Within HSE06 hybrid DFT, Cu$_{2}$InSn (space group Pmc2$_{1}$) (remark: doubtful: it includes the strain energy of another functional's geometry) is found to have a relative energy vs. the Pmmn polymorph of 16.69 meV per atom.
MoNi3 (space group Pm-3n) was studied in DFT-LDA (remark: doubtful: it includes the strain energy of another functional's geometry), where its relative energy vs. the Pmmn polymorph equals 68.75 meV per atom.